| Crystal | Symmetry | Functional | CIE 1976 lightness | Color coordinate a* | Yellowness (b*) | Chroma in the CIE L*a*b* colour space |
|---|---|---|---|---|---|---|
| Mn2Pd6B | P4/mmm | r2SCAN meta-GGA | 84 | -2 | 6 | 6 |
| TiMnB4 | P6/mmm | r2SCAN meta-GGA | 78 | -1 | 6 | 7 |
| ZrNiPdGa | F-43m | r2SCAN meta-GGA | 73 | 0.00 | 2 | 2 |
| SrCa3Ag8 | R3m | r2SCAN meta-GGA | 91 | -2 | 13 | 13 |
| NbVNi | Imma | r2SCAN meta-GGA | 81 | 0.00 | 2 | 2 |
| YPdPt2Ge2 | P-3m1 | r2SCAN meta-GGA | 79 | 3 | 15 | 15 |
| Cu2GeSiTe4 | Fmm2 | r2SCAN+rVV10 | 68 | -1 | -4 | 4 |
| BaLaPd2Sb2 | P-3m1 | r2SCAN+rVV10 | 68 | 9 | 11 | 14 |
| Y4SbTe2Se | P2/m | r2SCAN+rVV10 | 55 | 2 | -4 | 4 |
| Sc3Ru3As2P | P-62m | r2SCAN meta-GGA | 74 | 0.00 | -1 | 1 |
| InSb3 | P4/nmm | r2SCAN+rVV10 | 88 | -2 | -1 | 2 |
| Sc2CuSi3 | Fmmm | r2SCAN meta-GGA | 79 | 1 | 6 | 6 |
| NbV2Ga2 | P4/mbm | r2SCAN meta-GGA | 78 | 1 | 1 | 1 |
| MgAgGa | P-6m2 | r2SCAN meta-GGA | 88 | -2 | -4 | 5 |
| Sr3Rh4Ga2 | C2/m | r2SCAN meta-GGA | 76 | 1 | -2 | 2 |
| Mg16GaAl12 | I-43m | r2SCAN meta-GGA | 94 | 0.00 | 0.00 | 0.00 |
| PdGe3Te4 | Imm2 | r2SCAN+rVV10 | 88 | 0.00 | 0.00 | 0.00 |
| SrLa5Au6 | Cmmm | r2SCAN meta-GGA | 84 | -7 | 21 | 22 |
| Ta4IrC2 | Cmcm | r2SCAN meta-GGA | 78 | -2 | 4 | 5 |
| Mg6NiAu5 | Cmmm | r2SCAN meta-GGA | 92 | -1 | -1 | 1 |
| Y5MgAu4 | P4/mmm | r2SCAN meta-GGA | 73 | 4 | 7 | 8 |
| CuGaAl | F-43m | r2SCAN meta-GGA | 72 | 5 | -24 | 24 |
| ZrNiZn | P-62m | r2SCAN meta-GGA | 81 | -1 | 1 | 1 |
| LaRuGeO | P4/nmm | r2SCAN+rVV10 | 65 | -9 | 3 | 9 |
| Sc6RhAl2 | P-62m | r2SCAN meta-GGA | 73 | 3 | 5 | 6 |
| LuPdGa | Pnma | r2SCAN meta-GGA | 80 | 1 | 15 | 15 |
| La3Ag3Al8 | Immm | r2SCAN meta-GGA | 82 | -2 | -1 | 2 |
| U2CoC2H | Immm | r2SCAN meta-GGA | 72 | 2 | -1 | 3 |
| MgCuSi | Imm2 | r2SCAN meta-GGA | 79 | -5 | -4 | 6 |
| Nb14WIn | P4/mmm | r2SCAN meta-GGA | 82 | 4 | 6 | 7 |
| Ca3MgZn3 | C2/m | r2SCAN meta-GGA | 90 | -1 | 5 | 5 |
| Eu2Cu6P5 | I4/mmm | r2SCAN meta-GGA | 70 | -3 | -2 | 4 |